Calculated properties

Compound  Space group  Case  Theory  Result  experimental value
Sr2TiRuO6  P4/mmm  -  DFT-LDA  unit-cell parameter a 5.481 Å; lattice constant c 3.807 Å; mass density 6.101 g/cm^3; average nearest-neighbor distance ⟨d_NN⟩ 2.073 Å  -
GeSb2S4  R3m  -  r2SCAN+rVV10  unit-cell parameter a 3.836 Å; lattice constant c 38.40 Å; mass density 4.524 g/cm^3; average nearest-neighbor distance ⟨d_NN⟩ 2.640 Å; min. Sb–1NN distance 2.642 Å; maximum first-shell Sb–neighbour separation r_max 2.897 Å  -
rock-salt SrO  Fm-3m  at 20 GPa  r²SCAN  unit-cell parameter a 4.915 Å; mass density 5.798 g/cm^3; average nearest-neighbor distance ⟨d_NN⟩ 2.457 Å; min. O–1NN distance 2.457 Å; maximum first-shell O–neighbour separation r_max 2.457 Å; volume strain ε_V -14.07 %  SrO (cubic, Fm-3m) at ambient pressure: a = 5.156 Å, density = 5.1 g/cm³ (298 K)
Ga3AlSb4  Amm2  +2% uniaxial strain along [010]  DFT-LDA  unit-cell parameter a 4.300 Å; cell length b 8.769 Å; lattice constant c 12.02 Å; mass density 5.300 g/cm^3; average nearest-neighbor distance ⟨d_NN⟩ 2.633 Å; min. Ga–1NN distance 2.629 Å  -
ordered Ga0.5In0.5As0.5Sb0.5  R3m  +4.5% uniaxial strain along [0001]  DFT-LDA  unit-cell parameter a 4.241 Å; lattice constant c 21.88 Å; mass density 5.574 g/cm^3; average nearest-neighbor distance ⟨d_NN⟩ 2.558 Å; min. In–1NN distance 2.632 Å; maximum first-shell In–neighbour separation r_max 2.877 Å  -
Mg2CrAs2O9  Iba2  -  PBE+U  unit-cell parameter a 9.192 Å; cell length b 9.202 Å; lattice constant c 9.725 Å  -
stage-1 LiC6  -  -  GGA-PBEsol  unit-cell parameter a 4.310 Å; lattice constant c 3.657 Å; mass density 2.230 g/cm^3; average nearest-neighbor distance ⟨d_NN⟩ 1.561 Å; min. Li–1NN distance 2.326 Å; maximum first-shell Li–neighbour separation r_max 2.326 Å  a = 4.305, c = 3.706 Å (first-stage graphite intercalation compound)
W2MoSi6  Fmmm  -  GGA-PBEsol  unit-cell parameter a 4.526 Å; cell length b 7.820 Å; lattice constant c 13.58 Å; mass density 8.736 g/cm^3; average nearest-neighbor distance ⟨d_NN⟩ 2.591 Å; min. Mo–1NN distance 2.603 Å  -
rock salt lithium iodide  -  at 3 GPa  r²SCAN  unit-cell parameter a 5.783 Å; mass density 4.596 g/cm^3; average nearest-neighbor distance ⟨d_NN⟩ 2.892 Å; min. Li–1NN distance 2.892 Å; maximum first-shell Li–neighbour separation r_max 2.892 Å; volume strain ε_V -10.21 %  LiI (Fm-3m) at ambient pressure: density = 4.08 g/cm³ (theoretical density); LiI (rock salt, Fm-3m) at ambient pressure: a = 6 Å (X-ray diffraction)
ordered GeS0.5Se0.5  Pmn21  +1.6% biaxial strain in the (010) plane  rev-vdW-DF2  unit-cell parameter a 3.847 Å; cell length b 10.69 Å; lattice constant c 4.423 Å; mass density 4.679 g/cm^3; average nearest-neighbor distance ⟨d_NN⟩ 2.520 Å; min. Se–1NN distance 2.595 Å  -
V2TeO6  P42/mnm  -  PBE+U  unit-cell parameter a 4.662 Å; lattice constant c 9.303 Å  -
GaAl5P6  P3m1  -  GGA-PBEsol  unit-cell parameter a 3.866 Å; lattice constant c 18.93 Å; mass density 2.647 g/cm^3; average nearest-neighbor distance ⟨d_NN⟩ 2.366 Å  -